Task: estimate the DFT-HSE06 result for the (001) surface of Rh4Ni (Immm) (13.2 Å film).
Answer: computed band-gap energy 0.00 eV

Q: What does DFT-PBEsol give for Fe substituting for Mn (Fe_Mn) (site 3 of 4) in Zr3TaMn8 (Cm, monoclinic) (1 in 24)?
A: The unit-cell parameter a is 8.461 angstrom, the lattice parameter b is 4.851 angstrom, the lattice constant c is 8.397 angstrom, the avg. dopant–NN distance (6 neighbors) is 2.438 angstrom and the ΔV/V (per-atom volumes) is -0.029 %.

Q: What does PET-MAD-S 1.6 (machine-learned potential) give for the (100) surface plane of TaPd8 (I4/mmm, tetragonal) (12.4 Å film)?
A: The surface energy γ is 1.90 J m-2.

Q: What does DFT-r2SCAN give for the (101) surface plane of HfV2Ga4 (I4/mmm, tetragonal) (8.0 Å film)?
A: The surface energy γ is 1.61 J m-2.